| formula | symmetry | system | functional | remark | result |
|---|---|---|---|---|---|
| beta-Si3N4 | P63/m | Pb on Si's site, in its lowest form at each charge | r2SCAN | not checked against measurements | lowest principal elastic dipole moment at charge 0 (positive sign: defect expands the lattice) 20.6 eV; middle principal value of the elastic dipole tensor Pij at q = 0 (positive = expands the crystal) 25.1 eV; highest principal component of the elastic dipole tensor, P_max (charge state 0, positive for expansion of the host) 25.7 eV |
| C on O's site in a stack of orthorhombic Hf0.5Zr0.5O2 between TiN(111) electrodes with 5.6 more O per nm² | - | 1.4 Å from the electrode's outer plane at interface 1, at a site bonded to 2 Hf + 3 Ti, 6.3×10¹³ per cm² | PBEsol | one site in one model | change in the electrode's Bader electron count caused by the defect -0.55; net Bader charge of the C atom -1.87 e |
| amorphous In-Ga-Zn-O (In:Ga:Zn = 3:1:1) | - | O atom (bonded to 2 In and 1 Ga at 1.82 to 2.15 Å), defect-free quenched configuration #3 | LAK on r2SCAN geometries | such values missed their lab check; a learned potential made the glass | ¹⁷O quadrupolar coupling constant C_Q 5.45 MHz |
| amorphous In-Zn oxide (In:Zn = 1:3) | - | O atom (bonded to 4 Zn; 3.54 Å from the defect) at an O vacancy holding one H (charge +1; as H on metal; the missing O was bonded to 1 In and 3 Zn; nearest metals In at 1.9 Å, Zn at 2.0 Å, Zn at 2.0 Å, Zn at 2.3 Å and Zn at 3.4 Å) | HSE06 on r2SCAN geometries | such values missed their lab check; a learned potential made the glass; includes a lasting rearrangement of the glass; the sign means little, as η is near 1 | ¹⁷O quadrupolar coupling constant C_Q 3.43 MHz |
| m-ZrO2(-111) hydroxylated with 4.5 bridging OH nm⁻² | - | reaction MoCl5 → MoCl4* + Cl* at a full inhibitor layer of bis(dimethylamino)dimethylsilane (bound by SiMe2(NMe2)2 + H* → SiC4H12N* + C2H7N; 2.3 per nm²), less one molecule per cell,, simulation cell cross-section 1.33 nm² | HSE06-D3(BJ)//r2SCAN+rVV10 | not checked against measurements; from a constrained structure, not a true saddle | ΔE‡ relative to the separated reactants -3.14 eV; transition-state energy relative to the adsorbed state 0.95 eV; shift of the transition-state energy by the inhibitor, inhibited less uninhibited surface, each at its best site 0.28 eV |
| β-SiC | - | Cd at the C position (Cd_{C}), [defect] = 1×10²⁰ cm⁻³, q = +4, ignoring scattering from mobile carriers | HSE06 (partly with r2SCAN force constants) + T-matrix and Boltzmann transport | the same calculation in r2SCAN missed its lab check on dopants that give free carriers; from a small supercell, whose images affect the defect strongly; rough, as an atom is too loosely held to be harmonic | LTC at 300 K with the defect modelled solely by its mass difference ΔM 203 W/(m K) |
| Si–Cl bond cleavage in SiH3-Cl by HF2⁻ in aqueous solution | - | 3 added explicit waters, c(etchant) = 1 mol/L, along the associative path | r2SCAN-D4/SMD//B3LYP-D4 | this method missed its lab check; the change with temperature is unreliable; rough, as its top isn't a saddle | common logarithm of the transition-state theory (TST) rate per bond per second in 1 molar etchant at 80 °C 8.2 |
| corundum (Al2O3) | - | Ru at the Al position (Ru_{Al}), charge -1, atom: Al with 6 O at 1.80 to 2.00 Å, 3.3 Å from the defect | HSE06 ΔSCF on r2SCAN geometries | such values missed their lab check, which had only other elements | Al 2p core-level shift relative to the perfect crystal -0.54 eV |